Simulation summary

compound, space group, case, method, remark, result
CuHg2GaSe4, I-42m, at 300 K, r2SCAN+rVV10, -, lattice thermal conductivity (a) 1.2 W/(m K); lattice thermal conductivity (b) 1.2 W/(m K); lattice thermal conductivity (c) 0.63 W/(m K)
NaLiTe, Pnma, at 300 K, r2SCAN+rVV10, -, lattice thermal conductivity 2.4 W/(m K); isotopically pure lattice thermal conductivity 2.4 W/(m K); lattice thermal conductivity in 100 nm grains 1.7 W/(m K); lattice thermal diffusivity 1.5 mm²/s; isochoric heat capacity 1.60 MJ/(m³ K); heat capacity weighted anharmonic linewidth percent of frequency 2.7
Na2MgSiO4, Pc, temp. 300 K, r²SCAN, -, lattice thermal conductivity (a) 5.7 W/(m K); lattice thermal conductivity (b) 5.0 W/(m K); lattice thermal conductivity (c) 6.7 W/(m K)
EuPS3, P2_1/c, temp. 300 K, r²SCAN, -, lattice thermal conductivity (a) 1.4 W/(m K); lattice thermal conductivity (b) 1.7 W/(m K); lattice thermal conductivity (c) 1.7 W/(m K)
indium niobate, C2/m, temp. 600 K, r²SCAN, -, lattice thermal conductivity (a) 2.9 W/(m K); lattice thermal conductivity (b) 4.7 W/(m K); lattice thermal conductivity (c) 2.6 W/(m K)
podlesnoite (BaCa2(CO3)2F2), -, temp. 300 K, r²SCAN, -, lattice thermal conductivity 2.0 W/(m K); isotopically pure lattice thermal conductivity 2.0 W/(m K); lattice thermal conductivity in 100 nm grains 1.7 W/(m K); lattice thermal diffusivity 0.91 mm²/s; isochoric heat capacity 2.20 MJ/(m³ K); heat capacity weighted anharmonic linewidth percent of frequency 3.2
Sn2WO5, P2_1/c, temp. 300 K, r2SCAN+rVV10, -, lattice thermal conductivity (a) 1.3 W/(m K); lattice thermal conductivity (b) 0.56 W/(m K); lattice thermal conductivity (c) 1.8 W/(m K)
K2LiAlH6, R-3m, temp. 300 K, r²SCAN, -, lattice thermal conductivity 4.9 W/(m K); isotopically pure lattice thermal conductivity 4.9 W/(m K); lattice thermal conductivity in 100 nm grains 3.2 W/(m K); lattice thermal diffusivity 2.7 mm²/s; isochoric heat capacity 1.80 MJ/(m³ K); heat capacity weighted anharmonic linewidth percent of frequency 2.6
Cu2BeSiTe4, I-42m, at 300 K, r2SCAN+rVV10, -, lattice thermal conductivity 15 W/(m K); isotopically pure lattice thermal conductivity 15 W/(m K); lattice thermal conductivity in 100 nm grains 6.1 W/(m K); lattice thermal diffusivity 9.6 mm²/s; isochoric heat capacity 1.54 MJ/(m³ K); heat capacity weighted anharmonic linewidth percent of frequency 0.86
BaMg5As4, P-3m1, at 300 K, r²SCAN, -, lattice thermal conductivity (a) 1.4 W/(m K); lattice thermal conductivity (b) 1.4 W/(m K); lattice thermal conductivity (c) 1.3 W/(m K)
La3TaO7, P-1, at 600 K, r²SCAN, -, lattice thermal conductivity 2.2 W/(m K); isotopically pure lattice thermal conductivity 2.2 W/(m K); lattice thermal conductivity in 100 nm grains 1.9 W/(m K); lattice thermal diffusivity 0.84 mm²/s; isochoric heat capacity 2.57 MJ/(m³ K); heat capacity weighted anharmonic linewidth percent of frequency 6.7
yttrium scandate, P6_3cm, temp. 600 K, r²SCAN, -, lattice thermal conductivity (a) 5.9 W/(m K); lattice thermal conductivity (b) 5.9 W/(m K); lattice thermal conductivity (c) 5.5 W/(m K)
NiInGaF6, P312, temp. 300 K, r2SCAN+U, -, lattice thermal conductivity 1.3 W/(m K); isotopically pure lattice thermal conductivity 1.3 W/(m K); lattice thermal conductivity in 100 nm grains 1.2 W/(m K); lattice thermal diffusivity 0.56 mm²/s; isochoric heat capacity 2.26 MJ/(m³ K); heat capacity weighted anharmonic linewidth percent of frequency 5.6
lead metaantimonate, P-31m, temp. 300 K, r²SCAN, -, lattice thermal conductivity (a) 7.1 W/(m K); lattice thermal conductivity (b) 7.1 W/(m K); lattice thermal conductivity (c) 2.4 W/(m K)
Ca2TiO4, Pnma, at 300 K, r²SCAN, -, lattice thermal conductivity 6.4 W/(m K); isotopically pure lattice thermal conductivity 6.5 W/(m K); lattice thermal conductivity in 100 nm grains 4.4 W/(m K); lattice thermal diffusivity 2.9 mm²/s; isochoric heat capacity 2.17 MJ/(m³ K); heat capacity weighted anharmonic linewidth percent of frequency 1.6
chromium metaphosphate, P2_1/c, temp. 300 K, r2SCAN+U, -, lattice thermal conductivity 2.0 W/(m K); isotopically pure lattice thermal conductivity 2.0 W/(m K); lattice thermal conductivity in 100 nm grains 1.6 W/(m K); lattice thermal diffusivity 1.2 mm²/s; isochoric heat capacity 1.71 MJ/(m³ K); heat capacity weighted anharmonic linewidth percent of frequency 2.7
NiIrSbO6, P42nm, at 600 K, r2SCAN+U, -, lattice thermal conductivity (a) 12 W/(m K); lattice thermal conductivity (b) 12 W/(m K); lattice thermal conductivity (c) 16 W/(m K)
BiZnO3, R3, temp. 300 K, r²SCAN, -, lattice thermal conductivity (a) 2.0 W/(m K); lattice thermal conductivity (b) 2.0 W/(m K); lattice thermal conductivity (c) 1.9 W/(m K)
ZnCoAl4O8, F-43m, at 600 K, r2SCAN+U, -, lattice thermal conductivity 13 W/(m K); isotopically pure lattice thermal conductivity 13 W/(m K); lattice thermal conductivity in 100 nm grains 8.8 W/(m K); lattice thermal diffusivity 3.2 mm²/s; isochoric heat capacity 3.93 MJ/(m³ K); heat capacity weighted anharmonic linewidth percent of frequency 1.9
Nd3GaO6, Cmc2_1, temp. 300 K, r²SCAN, -, lattice thermal conductivity (a) 4.4 W/(m K); lattice thermal conductivity (b) 3.8 W/(m K); lattice thermal conductivity (c) 5.8 W/(m K)
olivine-type Ca2GeS4, -, temp. 600 K, r2SCAN+rVV10, -, lattice thermal conductivity 2.0 W/(m K); isotopically pure lattice thermal conductivity 2.0 W/(m K); lattice thermal conductivity in 100 nm grains 1.6 W/(m K); lattice thermal diffusivity 1.2 mm²/s; isochoric heat capacity 1.61 MJ/(m³ K); heat capacity weighted anharmonic linewidth percent of frequency 3.6
Ca3CoScO6, R-3c, temp. 600 K, r2SCAN+U, -, lattice thermal conductivity 4.6 W/(m K); isotopically pure lattice thermal conductivity 4.6 W/(m K); lattice thermal conductivity in 100 nm grains 4.1 W/(m K); lattice thermal diffusivity 1.4 mm²/s; isochoric heat capacity 3.35 MJ/(m³ K); heat capacity weighted anharmonic linewidth percent of frequency 3.4
aluminum diboride, P6/mmm, temp. 600 K, r²SCAN, "metallic, and in good metals electrons carry most of the heat; by r2SCAN, their part is 180 W/(m K) at 300 K; the lattice part leaves out scattering by electrons, so may be too high", lattice thermal conductivity (a) 23 W/(m K); lattice thermal conductivity (b) 23 W/(m K); lattice thermal conductivity (c) 10 W/(m K)
Sr2CaF6, Immm, at 600 K, r²SCAN, -, lattice thermal conductivity (a) 2.8 W/(m K); lattice thermal conductivity (b) 2.5 W/(m K); lattice thermal conductivity (c) 2.7 W/(m K)